Computed values

crystal & space group & functional & formation energy [eV/atom] \\
\hline
iron gallium boride Fe6Ga2B & Pnnm, No. 58 & revTPSS & -0.12 \\
In3As5O12 & I-43m, No. 217 & r2SCAN+rVV10 & -1.52 \\